Simulation summary

MoV$_2$Se$_4$Te$_2$ [P3m1] by r²SCAN+rVV10 → crystallographic density D$_x$ 6.179 g cm⁻³, mean nearest-neighbour (NN) spacing 2.576 Å, lattice parameter along the a axis 3.407 Å, c-axis length 20.55 Å, mean V-site bond distance (CN = 6) 2.513 Å